DFT results

Calculations on wurtzite AlN with In on 16.7% of the cation sites ((0001) film at +3% biaxial strain, one quasi-random Al40In8N48 cell) with HSE06 on r2SCAN+rVV10 geometries (remark: this method missed its lab check) yield a calculated band gap E_g (counting any defect levels) of 3.76 eV.
With HSE06 on r2SCAN+rVV10 geometries, we obtain for yttrium-doped wurtzite GaN (8.33% of cation sites) ((0001) film at -2% biaxial strain, one quasi-random Ga44Y4N48 cell, uniform polarization reversal through the layered hexagonal structure) a calculated band gap E_g (at the transition state) of 3.04 eV.
Calculations on antipolar orthorhombic (Pbca) ZrO2 with Si on 6.25% of the cation sites (clamped to the polar phase's (001) plane at -2% biaxial strain, in its own lowest orientation, one quasi-random Zr30Si2O64 cell) with HSE06 on r2SCAN+rVV10 geometries (remark: not checked against measurements) yield a calculated band gap E_g (counting any defect levels) of 5.11 eV.
Calculations on polar orthorhombic (Pca21) HfO2 with Fe on 18.8% of the cation sites and compensating vacancies on 4.69% of the O sites (stress-free, one quasi-random Hf26Fe6O61 cell, uniform polarization reversal with the polar and spacer layers swapping roles) with HSE06 on r2SCAN+rVV10 geometries (remark: an electronic state is unsure) yield a calculated band gap E_g (at the transition state) of 3.40 eV.
With GGA-PBEsol, we obtain for polar orthorhombic (Pca21) HfO2 with uncompensated vacancies on 1.56% of the O sites (stress-free, Hf32O63 cell) (remark: not checked against measurements) a calculated band gap E_g (counting any defect levels) of 1.73 eV.
Calculations on Gd-doped layered hexagonal AlN (8.33% of cation sites, layers held flat) (clamped to the wurtzite phase's (0001) plane at -2% biaxial strain, one quasi-random Al44Gd4N48 cell) with HSE06 on r2SCAN+rVV10 geometries (remark: this method missed its lab check; 4f levels left out) yield a calculated band gap E_g (counting any defect levels) of 3.82 eV.
With LDA, we obtain for antipolar orthorhombic (Pbca) Hf₀.₅Zr₀.₅O₂ doped with 3.12 cat.% Ca, charge-compensated by oxygen vacancies on 1.56% of the O sites (clamped to the polar phase's (111) plane at 0% biaxial strain, in its own lowest orientation, one quasi-random Zr16Hf15CaO63 cell) (remark: not checked against measurements) a calculated band gap E_g (counting any defect levels) of 3.75 eV.
With GGA-PBEsol, we obtain for polar orthorhombic (Pca21) Hf₀.₅Zr₀.₅O₂ with N on 3.12% of the anion sites and compensating vacancies on 1.56% of the O sites ((001) film at 0% biaxial strain, one quasi-random Hf16Zr16O61N2 cell) (remark: not checked against measurements) a calculated band gap E_g (counting any defect levels) of 3.31 eV.
With DD-PBE0 on r2SCAN+rVV10 geometries, we obtain for rutile TiO₂ codoped with 1 Al_Ti and 1 F_O per 16 f.u. (lowest arrangement found, stress-free, space group Cm) (remark: not checked against measurements) a calculated band gap E_g of 3.17 eV.
With LDA, we obtain for Pca2₁ HfO₂ with 3.12% Sr on cation sites, compensated by vacancies on 1.56% of O sites ((111) film at -3% biaxial strain, one quasi-random Hf31SrO63 cell) (remark: not checked against measurements) a calculated band gap E_g (counting any defect levels) of 3.63 eV.
Calculations on Sr-doped monoclinic Hf₀.₅Zr₀.₅O₂ (P21/c) with Sr on 3.12% of cation sites and charge-compensating vacancies on 1.56% of O sites (clamped to the polar phase's (001) plane at +2% biaxial strain, in its own lowest orientation, one quasi-random Zr16Hf15SrO63 cell) with HSE06 on r2SCAN+rVV10 geometries (remark: not checked against measurements) yield a calculated band gap E_g (counting any defect levels) of 5.34 eV.
Calculations on boron-doped wurtzite GaN (16.7% of cation sites) ((0001) film at +1% biaxial strain, one quasi-random Ga40B8N48 cell) with HSE06 on r2SCAN+rVV10 geometries (remark: this method missed its lab check) yield a calculated band gap E_g (counting any defect levels) of 3.66 eV.
With HSE06 on r2SCAN+rVV10 geometries, we obtain for a 5-layer stack of WSe2 in AbA BaB CbC BaB AbA stacking (sites lettered from the bottom, anions in capitals) (remark: not checked against measurements) a calculated band gap E_g of 1.63 eV.
With r2SCAN+rVV10, we obtain for a stack of α-In2Se3-type Ga2Se3 (fourfold side up), α-In2Se3-type Ga2Se3 (fourfold side down) and α-In2Se3-type Ga2Se3 (fourfold side down) (bottom to top) in AcBbA BaAcB AbBcA stacking (sites lettered from the bottom, anions in capitals) (remark: not checked against measurements; rough, as the gap is nearly or fully closed) a calculated band gap E_g of 0.13 eV.
With GGA-PBEsol, we obtain for a rock-salt MgO supercell with 1 of its 16 Mg atoms replaced by Be ((001) film clamped to the lattice of TiN, space group Cm) (remark: not checked against measurements) a calculated band gap E_g of 4.51 eV.
With HSE06 on r2SCAN+rVV10 geometries, we obtain for Pca2₁ Hf₀.₅Zr₀.₅O₂ with 6.25% Sc on cation sites, compensated by vacancies on 1.56% of O sites ((001) film at +2% biaxial strain, one quasi-random Hf15Zr15Sc2O63 cell) (remark: not checked against measurements) a calculated band gap E_g (counting any defect levels) of 5.00 eV.
With DD-PBE0 on r2SCAN+rVV10 geometries, we obtain for rutile-phase TiO₂ ((111) film at -0.5% biaxial strain, space group C2/m) (remark: not checked against measurements) a calculated band gap E_g of 3.01 eV.
With HSE06 on r2SCAN+rVV10 geometries, we obtain for anatase TiO2 with 1 Al for Ti and 1 F for O in 8 formula units (lowest arrangement found, stress-free, space group Cm) (remark: not checked against measurements) a calculated band gap E_g of 3.70 eV.
With LDA, we obtain for monoclinic (P21/c) Hf0.5Zr0.5O2 (clamped to the polar phase's (001) plane at +1% biaxial strain, in its own lowest orientation, one quasi-random Hf16Zr16O64 cell) (remark: not checked against measurements) a calculated band gap E_g of 3.76 eV.
With HSE, we obtain for wurtzite Al₀.₇₅Sc₀.₂₅N with 8.33% Hf on the cation sublattice and 8.33% C on the anion sublattice (stress-free, one quasi-random Al32Sc12Hf4C4N44 cell) (remark: this method missed its lab check) a calculated band gap E_g (counting any defect levels) of 3.48 eV.
Calculations on Pca2₁ ZrO₂ with 6.25% Sc on cation sites, compensated by vacancies on 1.56% of O sites ((001) film at +2% biaxial strain, one quasi-random Zr30Sc2O63 cell, uniform polarization reversal with oxygen crossing the cation planes, through Pbcm) with HSE06 on r2SCAN+rVV10 geometries yield a calculated band gap E_g (at the transition state) of 4.57 eV.
Calculations on tetragonal Hf₀.₅Zr₀.₅O₂ (P42/nmc) whose cation sites are 12.5% Y and 6.25% Ti and whose O sites are 3.12% vacant for charge compensation (stress-free, one quasi-random Hf13Zr13Y4Ti2O62 cell) with HSE06 on r2SCAN+rVV10 geometries (remark: not checked against measurements; the tetragonal cell is distorted, and is tetragonal only on average) yield a calculated band gap E_g (counting any defect levels) of 5.07 eV.
Calculations on Pca2₁ Hf₀.₅Zr₀.₅O₂ with 6.25% Ga on cation sites, compensated by vacancies on 1.56% of O sites ((001) film at -1% biaxial strain, one quasi-random Hf15Zr15Ga2O63 cell, lowest unconstrained path found for polarization reversal in 32 formula units) with HSE06 on r2SCAN+rVV10 geometries yield a calculated band gap E_g (at the transition state) of 5.13 eV.
With r²SCAN, we obtain for antipolar orthorhombic (Pbca) HfO2 with Ce on 6.25% of the cation sites (clamped to the polar phase's (001) plane at 0% biaxial strain, in its own lowest orientation, one quasi-random Hf30Ce2O64 cell) (remark: not checked against measurements) a calculated band gap E_g (counting any defect levels) of 2.50 eV.